formula & space group & case & functional & result \\
\hline
laitakarite (Bi4Se3) & R-3m & Zr substituting for Bi (6-fold site), 1 in 16 & r2SCAN+rVV10 & computed gap between filled and empty levels 0.000 eV \\
BaPtGe$_3$ & I4mm & bismuth dopant on a germanium site (5-fold site), sublattice concentration 1/15 & DFT-HSE06 & density of states within about 0.4 eV of the Fermi level 0.286 states/eV per atom \\